r2SCAN+rVV10//rev-vdW-DF2 gives the reaction Al(CH3CH(CH2)CH3)* + H* → Al* + CH3CH(CH3)CH3* on Al/Ru-terminated RuAl(110) (remark: the same calculation in rev-vdW-DF2 missed its lab check; the slab's lower magnetic state isn't used) a transition-state energy relative to the separately adsorbed reactants of 1.85 eV. rev-vdW-DF2 predicts that the reaction TiCpCl3* + H* → TiCl3* + CpH* on Si/Ti-terminated Ti5Si3(0001) (remark: this method missed its lab check; the program warned about an electronic state; a much lower path may exist; DFT didn't follow the whole path) has a transition-state energy relative to the separately adsorbed reactants of 2.66 eV. RPBE//rev-vdW-DF2 predicts that the reaction MoF$_{5}$* + SiH$_{3}$* → MoF$_{4}$* + SiH$_{3}$F* on tetragonal MoSi$_{2}$(110) with a mixed Mo/Si termination (remark: a lower path, on which other bonds change too, may exist) has a transition-state energy relative to the separately adsorbed reactants of 0.96 eV. rev-vdW-DF2 gives the reaction NH* + O* → OH* + N* on Si/Ti-terminated C54-TiSi2(131) (axes a < b < c) (remark: this method missed its lab check) a transition-state energy relative to the separately adsorbed reactants of 1.95 eV. optB88-vdW//rev-vdW-DF2 gives the reaction WOF4* + H* → WOF3* + HF* on Si-terminated tetragonal WSi2(112) precovered with 7.2 H per nm² (1.24 nm² cell) (remark: the same calculation in rev-vdW-DF2 missed its lab check on clean surfaces' barriers; the layer rearranges into a higher form than its reference, and a lower one may exist) a transition-state energy relative to the separately adsorbed reactants of 1.51 eV. RPBE//rev-vdW-DF2 gives the reaction Cu(hfac)(vtms)* + H* → Cu(vtms)* + Hhfac* on Al/Cu-terminated θ-CuAl2(101) (Hhfac: hexafluoroacetylacetone (enol), hfac: hexafluoroacetylacetonate, vtms: vinyltrimethylsilane, SiC5H12) (remark: only an estimate, as no saddle converged) a transition-state energy relative to the separately adsorbed reactants of 1.02 eV. r2SCAN+rVV10//rev-vdW-DF2 gives the reaction PtCl2(CO)2* + H* → PtCl(CO)2* + HCl* on Si-terminated PtSi(011) (axes b < a < c) precovered with 2.5 H per nm² (in-plane cell area 1.58 nm²) (remark: the same calculation in rev-vdW-DF2 missed its lab check on clean surfaces' barriers; a pose with a barely broken bond is lower; an adsorbed state may be short-lived; it may split as it lands; the barrier may be too high, as the path starts above the reactants' lowest state) a transition-state energy relative to the separately adsorbed reactants of 1.16 eV. optB88-vdW//rev-vdW-DF2 predicts that the reaction HI* + O* → OH* + I* on Sc/Si-terminated ScSi(010) (axes c < a < b) (remark: the same calculation in rev-vdW-DF2 missed its lab check; the top lies below the separated reactants or products) has a transition-state energy relative to the separately adsorbed reactants of -0.03 eV. RPBE//rev-vdW-DF2 gives the reaction HfNCl* + H* → HfN* + HCl* on Hf/N-terminated HfN(100) (remark: freeing the products takes more than this barrier; the path's real top is probably higher; only an estimate, as no saddle converged; a reactant or product has no intact minimum) a transition-state energy relative to the separately adsorbed reactants of 2.90 eV. optB88-vdW//rev-vdW-DF2 gives CH3C(O)CHCCCH* + O* → CH2C(O)CHCCCH* + OH* on Rh(100) (remark: the same calculation in rev-vdW-DF2 missed its lab check) a transition-state energy relative to the separately adsorbed reactants of 0.94 eV. RPBE//rev-vdW-DF2 predicts that *Pt(CH$_{3}$)$_{2}$(CO)$_{2}$ + *O → *Pt(CH$_{2}$)(CH$_{3}$)(CO)$_{2}$ + *OH on Pt(111) has a transition-state energy relative to the separately adsorbed reactants of 1.77 eV. r2SCAN+rVV10//rev-vdW-DF2 predicts that *WO(CH$_{3}$)Cl$_{3}$ + *H → *WOCl$_{3}$ + *CH$_{4}$ on W(110) (remark: the same calculation in rev-vdW-DF2 missed its lab check; the barrier may be far too high, as the path may not begin at the reactant's lowest pose) has a transition-state energy relative to the separately adsorbed reactants of 1.41 eV. rev-vdW-DF2 predicts that the reaction Ru(cymene)(chd)* + O* → Ru(cymene)* + cyclo[CH(O)CH2CH2CHCHCH]* on Ru(10-11) (chd: 1,3-cyclohexadiene, cymene: p-cymene) (remark: this method missed its lab check; the path may rise further; a much lower path may exist; only an estimate, as no saddle converged) has a transition-state energy relative to the separately adsorbed reactants of 1.90 eV. rev-vdW-DF2 gives the H$_{2}$O(a) + O(a) → 2 OH(a) step at the iridium (100) surface (remark: this method missed its lab check; a lower minimum lies just before the saddle; the top lies below the separated reactants or products) a transition-state energy relative to the separately adsorbed reactants of -0.17 eV. optB88-vdW//rev-vdW-DF2 predicts that the reaction HfCp2Cl2* + SiH3* → HfCp2Cl* + SiH3Cl* on Si-terminated HfSi(210) (axes b < c < a) (remark: the same calculation in rev-vdW-DF2 missed its lab check; only an estimate, as no saddle converged) has a transition-state energy relative to the separately adsorbed reactants of 1.21 eV. RPBE//rev-vdW-DF2 predicts that the reaction Ni(CH2CHCH2)(Cp)* + H* → Ni(Cp)* + CH3CHCH2* on Si-terminated NiSi2(111) precovered with 5.2 H per nm² (1.15 nm² cell) (remark: the barrier may be too high, as the path starts above the reactants' lowest state; a lower path, on which other bonds change too, may exist; the path may rise further; only an estimate, as no saddle converged) has a transition-state energy relative to the separately adsorbed reactants of 1.74 eV. r2SCAN+rVV10//rev-vdW-DF2 gives the reaction TiCp2* + H* → Ti(Cp)* + CpH* on Si-terminated TiSi(210) (axes b < c < a) (remark: the same calculation in rev-vdW-DF2 missed its lab check; the surface itself rearranges; the path may rise further; a lower minimum lies just before the saddle; only an estimate, as no saddle converged) a transition-state energy relative to the separately adsorbed reactants of 1.65 eV. RPBE//rev-vdW-DF2 gives the SiH$_{4}$* + F* -> SiH$_{3}$* + HF* step on the Si-terminated Mo$_{5}$Si$_{3}$(110) slab (remark: only an estimate, as no saddle converged) a transition-state energy relative to the separately adsorbed reactants of 1.38 eV.